Simulation summary

| Crystal | Symmetry | Case | Functional | Remark | Principal component of A(¹⁷⁷Hf) with the smallest absolute value [MHz] | ¹⁷⁷Hf principal hyperfine coupling constant (middle by magnitude) [MHz] | ¹⁷⁷Hf HFC principal value Aii (greatest in magnitude) [MHz] |
|---|---|---|---|---|---|---|---|
| o-hafnium dioxide | Pca2₁ | N_O-Hᵢ pair, charge +1, spin 1/2, on the O site with 3 Hf at a mean 2.10 Å, about C1 symmetry, nucleus: Hf with 6 O at 2.03 to 2.25 Å and 1 N at 2.22 Å, 2.22 Å from the atom with the most spin | HSE06 hybrid DFT | this charge is never the stable one; the electron may be partly the host's own; the isotropic part lacks core polarization | -5.82 | -8.00 | -8.64 |